First-principles data

* model native oxide of W: a-WO₃, 4.1 OH nm⁻², reaction [C4H10O3P]* + Ru(tmm)(CO)3 → [C4H10O3P]Ru(tmm)(CO)2* + CO (Ru(tmm)(CO)3 = tricarbonyl(trimethylenemethane)ruthenium) at a full inhibitor layer of butylphosphonic acid (bound by BuPO3H2 + OH* → PC4H10O3* + H2O; 1.4 per nm²), less one molecule per cell,, 1.46 nm² of surface per supercell: optB88-vdW//r2SCAN+rVV10 (remark: not checked against measurements; one patch of a glass that a learned potential made) energy of the adsorbed products relative to the separated reactants 0.88 eV, E(separated products) − E(separated reactants) 1.17 eV
* a-InGaZnO (In:Ga:Zn = 4:1:1), O atom (bonded to 4 In; 3.10 Å from the defect) at interstitial H (charge -1; as H on metal; nearest metals In at 1.8 Å, In at 1.9 Å, Zn at 3.1 Å, In at 3.3 Å and Ga at 3.3 Å): DFT-r2SCAN (remark: not checked against measurements; a learned potential made the glass; usually not the lowest form at this charge; without the cell's charged background, about 0.2 eV higher per unit of positive charge; with the core hole its sign may differ) ΔEB(O 1s, initial state) with respect to the pristine-film O average 0.15 eV, initial-state O 1s core-level binding energy shift relative to the same atom in the defect-free structure 0.13 eV
* cuprite cuprous oxide, C atom occupying an O lattice site (C_O): r2SCAN with HSE06 band edges (remark: a charge may not be stable) lower limit of the stable charge states -2 e
* gas-phase reaction Sn(nacnac)2 → Sn(nacnac) + nacnac, nacnac: N,N'-dimethyl-2,4-pentanediiminato: PBE0-D3(BJ) d_min(Sn-N) to the leaving ligand in the reactant 2.198 Å, maximum Sn-N distance to the leaving ligand in the reactant 2.340 Å, total Wiberg-Mayer bond index to the leaving ligand 0.97, atoms-in-molecules (AIM) charge on the leaving ligand in the reactant -0.63 e, vertical electronic dissociation energy (unrelaxed fragments) 357 kJ/mol
* alpha-alumina (space group R3̄c, no. 167), Cr atom occupying an Al lattice site (Cr_Al), Δμi = 0 for all elements, relative to the elemental phases: r2SCAN with HSE06 band edges (remark: not checked against measurements) formation energy ΔEf with the Fermi level at the center of the bandgap 2.40 eV, q minimizing the formation energy E_f(q) at EF = Eg/2 above the VBM 0.00 e
* the aqueous conversion of [In(C4H4NO2)(H2O)5]²⁺ (octahedral, singlet, ligand bound by 1 amide N) to [In(C4H4NO2)(H2O)6]²⁺ (pentagonal bipyramidal, singlet, ligand bound by 1 amide N), balanced by liquid water; ligand, in any protonation state: succinimidate: LC-ωPBE-D3(BJ)/SMD//B3LYP-D4 with no outer waters (remark: not checked against measurements) standard Gibbs energy difference (products − reactants) at 25 °C 30.5 kJ/mol
* KRh₂As₂ (space group I4/mmm, no. 139), relaxed using the r2SCAN functional: r2SCAN + Boltzmann transport with a constant mean free path (remark: this method missed its lab check; so anisotropic that a polycrystal's value can lie far from the mean) Hall carrier density at 295 K from the absolute value of the average Hall coefficient 0.822 ×10²² cm⁻³, Hall mobility at 295 K divided by the mean free path in nm 3.05 cm²/Vs
* ordered Hf₀.₅Zr₀.₅O₂ (space group Pc, no. 7), missing O atom next to a C atom occupying an O lattice site (V_O–C_O), polar orthorhombic phase, Hf and Zr in alternate (001) planes, charge +2, on the O site with 2 Hf at 2.04 to 2.14 Å and 1 Zr at 2.17 Å and the O site with 2 Zr at 2.03 to 2.16 Å and 1 Hf at 2.13 Å, atom: Hf with 5 O at 2.07 to 2.14 Å and 1 C at 2.17 Å, 2.2 Å from the defect: DFT-r2SCAN ground-state partial charge on hafnium from Bader analysis 2.49 e, change in Hf Bader charge relative to the perfect crystal -0.17 e
* clean (110) facet of Mo, reaction [CH2O]* + HfCl4 → Cl* + [CH2O]HfCl3* at a full inhibitor layer of trimethoxy(propyl)silane (bound by Si(nPr)(OMe)3 → SiC5H13O2* + CH2O* + ½ H2; 2.0 per nm²), at a gas pressure of 10 Pa, in a 1.54 nm² simulation cell: transition-state theory on r2SCAN+rVV10 (remark: not checked against measurements; with estimated vibrations) log10 of the prefactor of the reaction from the adsorbed state in s⁻¹ at 250 °C 12.5, log10(k/s⁻¹) from the adsorbed state at 250 °C 4.5
* NiSi(010) (clean surface, Pnma indexing, b = shortest axis), surface Ni atom (bonded to H and 4 Si; 0.1 Å above the adsorbate-free surface's top heavy atom) beside reacted SiH2I2 (split into SiH2 (on Ni and Si), I (on Ni) and I (on Si)), surface coverage 0.89 nm⁻²: r2SCAN ΔSCF on r2SCAN+rVV10 geometries (remark: its lab check passed, but had no case like this; the thin slab distorts; the surface is metastable, as it has a lower form; other products may be lower) XPS chemical shift of Ni 2p3/2 from the substrate component -0.75 eV, initial-state contribution to the Ni 2p3/2 core-level shift relative to the substrate peak -0.72 eV, relaxation contribution to the Ni 2p3/2 chemical shift with respect to the substrate peak -0.03 eV
* N on O's site in amorphous In-Ga oxide (In:Ga = 3:1), at an O site originally bonded to Ga at 2.01 Å, In at 2.07 Å, In at 2.08 Å, In at 2.28 Å: HSE06 (relaxed in HSE06) (remark: a learned potential made the glass; not checked against measurements, and a related check on crystals missed; one site in one model) effective correlation energy U -0.67 eV
* Ni(CH₂CCH₂)* on Si-terminated NiSi₂(111): RPBE//rev-vdW-DF2 (remark: the same calculation in rev-vdW-DF2 missed its lab check) E_form (ref. Ni(s), CH₄(g), H₂(g)) 3.56 eV